At the HSE06 level, a substitutional strontium impurity at the potassium site (SrK) in monoclinic potassium trifluorostannate(II) (P21/m, monoclinic) (1/6 substitution) shows a calculated largest E_g near the Fermi energy of 2.196 eV and a calculated E_gap (HOMO-LUMO) of 0.000 eV. At the HSE06 level, cubic cesium sodium thallium fluoride Cs2NaTlF6 (Fm-3m, cubic) shows a calculated largest E_g near the Fermi energy of 5.668 eV and a calculated E_gap (HOMO-LUMO) of 5.668 eV. At the HSE06 level, monoclinic sodium plutonium oxide Na5PuO6 (C2/m, monoclinic) shows a calculated largest E_g near the Fermi energy of 3.445 eV, a calculated E_gap (HOMO-LUMO) of 3.445 eV and a maximum spin magnetic moment on a single atom of 1.312 μ_B. According to PBEsol, a substitutional phosphorus impurity at the oxygen site (PO) in layered lithium chromium oxide (R-3m, rhombohedral) (1/14 substitution) (remark: not the ground state) has a calculated largest E_g near the Fermi energy of 0.238 eV and a calculated E_gap (HOMO-LUMO) of 0.000 eV. At the PBEsol level, a substitutional chlorine impurity at the sulfur site (ClS) (site 2 of 3) in triclinic Hg2 S3 Se3 Zn4 (P1, triclinic) (1/6 substitution) shows a calculated largest E_g near the Fermi energy of 0.214 eV and a calculated E_gap (HOMO-LUMO) of 0.000 eV. According to HSE06, a substitutional rhodium impurity at the silicon site (RhSi) in orthorhombic C1 N4 Si2 (Aea2, orthorhombic) (dopant: Rh, 6.25%) has a calculated largest E_g near the Fermi energy of 1.608 eV, a calculated E_gap (HOMO-LUMO) of 1.608 eV, a net spin magnetization integrated over the cell of 1 μ_B and a maximum spin magnetic moment on a single atom of 0.423 μ_B. At the HSE06 level, CsPbIrH6 (P3m1) shows a calculated largest E_g near the Fermi energy of 2.933 eV and a calculated E_gap (HOMO-LUMO) of 2.933 eV. At the HSE06 level, Pb5SnS3Se3 (Pmm2) shows a calculated largest E_g near the Fermi energy of 0.446 eV and a calculated E_gap (HOMO-LUMO) of 0.446 eV. At the HISS level, a substitutional potassium impurity at the cesium site (KCs) (site 2 of 2) in trigonal As2 Cl9 Cs3 (P-3m1, trigonal) (dopant: K, 16.7%) shows a calculated largest E_g near the Fermi energy of 3.812 eV and a calculated E_gap (HOMO-LUMO) of 3.812 eV. According to GW (G0W0 from r2SCAN), a substitutional chlorine impurity at the bromine site (ClBr) in orthorhombic Br2 I2 Nb1 (Immm, orthorhombic) (1/12 substitution) has a calculated largest E_g near the Fermi energy of 1.749 eV and a calculated E_gap (HOMO-LUMO) of 1.749 eV. At the r2SCANh level, orthorhombic Al1 In3 P2 Sb2 (Amm2, orthorhombic) shows a calculated largest E_g near the Fermi energy of 0.825 eV and a calculated E_gap (HOMO-LUMO) of 0.825 eV. At the HSE06+D3(BJ) level, monoclinic Al1 Br1 S1 (C2/m, monoclinic) shows a calculated largest E_g near the Fermi energy of 4.307 eV and a calculated E_gap (HOMO-LUMO) of 4.307 eV.